{"compound": "LiPt", "space_group": "P-6m2", "system": "(10-11)-oriented surface", "method": "DFT-r2SCAN", "surface formation energy [J/m2]": 1.42}
{"compound": "delafossite YCuO2", "space_group": "R-3m", "method": "RPA on RPBE's orbitals, for r²SCAN's lowest face", "surface energy γ (RPA) [J/m2]": 0.89}
{"compound": "Li5SbO5", "space_group": "C2/m", "method": "r²SCAN+rVV10", "shear modulus μ [GPa]": 73, "Young's modulus of elasticity [GPa]": 178}
{"compound": "AgMg15Si16O48", "space_group": "Cmm2", "method": "DFT-r2SCAN", "mass per unit volume [g/cc]": 4.26, "decomposition energy (negative if stable) [meV per atom]": 263, "crystal binding energy relative to isolated atoms [eV per atom]": 5.73}
{"compound": "Sc3Mg4Al", "space_group": "Immm", "system": "(001) surface", "method": "DFT-r2SCAN", "surface formation energy [J/m2]": 0.92}
{"compound": "ZnZr6N4", "space_group": "Cmcm", "system": "interstitial Pd atom", "method": "DFT-r2SCAN", "ΔM_tot of the cell on adding one Pd atom [μB]": 0.00}
{"compound": "Zr2N", "space_group": "P42/mnm", "system": "(111) surface", "method": "DFT-r2SCAN", "work function Φ [eV]": 3.87}
{"compound": "MgPtCd", "space_group": "P6_3/mmc", "system": "(10-12)-oriented surface", "method": "DFT-r2SCAN", "work function Φ [eV]": 4.15}
{"compound": "Sr2IrO4 (distrontium iridium tetroxide)", "space_group": "I4/mmm", "system": "(110)-oriented surface", "method": "DFT-r2SCAN", "work function Φ [eV]": 4.38}
{"compound": "Zn15SiO16", "space_group": "Cm", "method": "B3LYP", "mass per unit volume [g/cc]": 5.29, "decomposition energy (negative if stable) [meV per atom]": 79}
{"compound": "CuCd3AlTe5", "space_group": "C222_1", "method": "an optimally tuned hybrid (PBE-based, with a spin-orbit correction)", "theoretical band gap indirectness (E_dir − E_g) from the optimally tuned hybrid [eV]": 0.00}
{"compound": "AgZnInSe3", "space_group": "Cm", "method": "DFT-HSE06", "theoretical electronic band gap [eV]": 0.95}
{"compound": "Gd2Ni2O5", "space_group": "P4/mmm", "method": "r²SCAN+U", "shear modulus μ [GPa]": 58, "Young's modulus of elasticity [GPa]": 153}
{"compound": "CsI5", "space_group": "Cmcm", "system": "(100) surface", "method": "r²SCAN+rVV10", "ionisation energy [eV]": 5.87}
{"compound": "CaRh6SiSb3", "space_group": "P-6m2", "method": "DFT-r2SCAN", "K_0 [GPa]": 170}
{"compound": "LiPrP", "space_group": "P4/nmm", "method": "r²SCAN+rVV10", "E_form [eV per atom]": -1.17}
{"compound": "Ag8ZrTe6", "space_group": "R-3", "method": "r²SCAN+rVV10", "E_form [eV per atom]": -0.26}
{"compound": "YGe3", "space_group": "Cmcm", "method": "DFT-PBEsol", "cell volume per atom [Å³ per atom]": 20.0}
{"compound": "V4SiC2", "space_group": "Cmcm", "system": "dilute Bi solute", "method": "DFT-r2SCAN", "ΔH_sol(Bi) [eV]": 2.51, "Bi dissolution enthalpy under solute-saturated conditions [eV]": 2.51, "Bi impurity relaxation volume Ω_rel [Å³]": 11.9}
{"compound": "Ag2BeSnS4", "space_group": "I-4", "system": "(101)-oriented surface", "method": "DFT-r2SCAN", "surface formation energy [J/m2]": 0.43}
{"compound": "Zr3Al2N", "space_group": "P4132", "method": "r²SCANh", "theoretical electronic band gap [eV]": 0.00}
{"compound": "Ta3NbSe2", "space_group": "P4mm", "method": "r²SCAN+D4", "exfoliation energy (E_exf) [meV Å⁻²]": 25.9, "E_exf (no vdW term) [meV Å⁻²]": 9.31}
{"compound": "Co4Pd5", "space_group": "I4/mmm", "system": "(301) surface", "method": "DFT-r2SCAN", "work function Φ [eV]": 4.80}
{"compound": "Mo3PdPtN", "space_group": "P2_13", "system": "(110)-oriented surface", "method": "DFT-r2SCAN", "work function Φ [eV]": 4.56}